Compound; Space group; Case; experiment; Theory; Remark; Result
CsBaSbBr6; P312; -; -; PBEsol; -; "orientationally averaged electronic relative permittivity εr,∞ 3.191; static refractive index n(0) averaged over directions 1.786; refractive index difference ne − no -0.116"
monoclinic NaAsS2; Cc, #9; -; -; PBEsol; -; "orientationally averaged electronic relative permittivity εr,∞ 6.350; static refractive index n(0) averaged over directions 2.520"
trigonal francium zinc cadmium iodide Fr2ZnCdI6; P-3m1, #164; on the lattice of Fr2MgZnI6; -; HLE16; -; "orientationally averaged electronic relative permittivity εr,∞ 3.164; static refractive index n(0) averaged over directions 1.779; refractive index difference ne − no 0.071"
monoclinic InHBr; C2/m, #12; -; -; AM05; -; "orientationally averaged electronic relative permittivity εr,∞ 4.694; static refractive index n(0) averaged over directions 2.167"
monoclinic Cd3SbClI2; Pm, #6; -; -; PBEsol; doubtful; "orientationally averaged electronic relative permittivity εr,∞ 5.985; static refractive index n(0) averaged over directions 2.446"
orthorhombic Zr3GeO8; Pmmm, #47; -; -; PBEsol; -; "orientationally averaged electronic relative permittivity εr,∞ 5.190; static refractive index n(0) averaged over directions 2.278"
Zn2SiO4-III; Pnma; -0.5% biaxial strain in the (010) plane; unstrained Zn2SiO4 (willemite): refractive index = 1.691 (natural mineral); r2SCAN+D3(BJ)-ATM; -; "orientationally averaged electronic relative permittivity εr,∞ 3.004; static refractive index n(0) averaged over directions 1.733"
tetragonal lithium silver gallium sulfide LiAgGa2S4; I-4, #82; -; -; SG4; -; "orientationally averaged electronic relative permittivity εr,∞ 5.947; static refractive index n(0) averaged over directions 2.439; refractive index difference ne − no -0.001"
Cs4BaSr3As2Sb2; Fmm2; -; -; r2SCAN; -; "orientationally averaged electronic relative permittivity εr,∞ 5.578; static refractive index n(0) averaged over directions 2.362"
monoclinic In2SnBr2I2; C2/m, #12; -; -; PBEsol; doubtful; "orientationally averaged electronic relative permittivity εr,∞ 8.147; static refractive index n(0) averaged over directions 2.854"
MgAs2; Pna21; -; -; PBEsol; -; "orientationally averaged electronic relative permittivity εr,∞ 9.390; static refractive index n(0) averaged over directions 3.064"
Li2BaSnTe2Se2; Fmm2; -; -; PBEsol; doubtful; "orientationally averaged electronic relative permittivity εr,∞ 7.201; static refractive index n(0) averaged over directions 2.683"
monoclinic Cs2Rb2IBr3; Cm, #8; -; -; PBEsol; -; "orientationally averaged electronic relative permittivity εr,∞ 2.719; static refractive index n(0) averaged over directions 1.649"
zinc-blende ZnTe; -; +1.6% uniaxial strain along [111]; "unstrained ZnTe (F-43m): refractive index = 2.71 (at 2060 nm, 298 K); unstrained ZnTe (sphalerite, F-43m): electronic permittivity = 7.28"; PBEsol; doubtful; "orientationally averaged electronic relative permittivity εr,∞ 9.163; static refractive index n(0) averaged over directions 3.027"
PbTa2O6; P4/mmm; +2.25% uniaxial strain along [001]; -; PBEsol; -; "orientationally averaged electronic relative permittivity εr,∞ 6.110; static refractive index n(0) averaged over directions 2.472; refractive index difference ne − no -0.095"
tetragonal cesium calcium iodide Cs2CaI4; I4/mmm, #139; +1.6% biaxial strain in the (001) plane, other dimensions held; -; PBEsol; -; "orientationally averaged electronic relative permittivity εr,∞ 3.176; static refractive index n(0) averaged over directions 1.782; refractive index difference ne − no -0.009"
CsCaCO3F; P-6m2; -; -; LDA; -; "orientationally averaged electronic relative permittivity εr,∞ 2.687; static refractive index n(0) averaged over directions 1.639; refractive index difference ne − no -0.120"
rock-salt radium selenide; -; -; -; GAM; -; "orientationally averaged electronic relative permittivity εr,∞ 4.866; static refractive index n(0) averaged over directions 2.206; refractive index difference ne − no 0.000"
orthorhombic Cs-Rb-Au-Bi compound CsRbAuBi; Ama2, #40; -; -; GAM; doubtful; "orientationally averaged electronic relative permittivity εr,∞ 8.543; static refractive index n(0) averaged over directions 2.923"
CsKLi2Te2; P4mm; -; -; r2SCAN+D3(BJ); -; "orientationally averaged electronic relative permittivity εr,∞ 4.204; static refractive index n(0) averaged over directions 2.050; refractive index difference ne − no -0.071"
tetragonal Sr4SbBiO; I4mm, #107; -; -; r2SCAN; doubtful: two programs disagree under PBEsol; "orientationally averaged electronic relative permittivity εr,∞ 7.593; static refractive index n(0) averaged over directions 2.756"
orthorhombic sodium silver gold fluoride Na2AgAuF8; Fmmm, #69; -; -; r2SCAN; -; "orientationally averaged electronic relative permittivity εr,∞ 2.577; static refractive index n(0) averaged over directions 1.605"
tetragonal cadmium mercury zinc selenide CdHgZn2Se4; P-42m, #111; on the lattice of CdHgZn2S4; -; PBEsol; doubtful; "orientationally averaged electronic relative permittivity εr,∞ 8.693; static refractive index n(0) averaged over directions 2.948"
trigonal cesium strontium scandium iodide CsSrScI6; P312, #149; -; -; PBEsol; -; "orientationally averaged electronic relative permittivity εr,∞ 3.397; static refractive index n(0) averaged over directions 1.843; refractive index difference ne − no -0.132"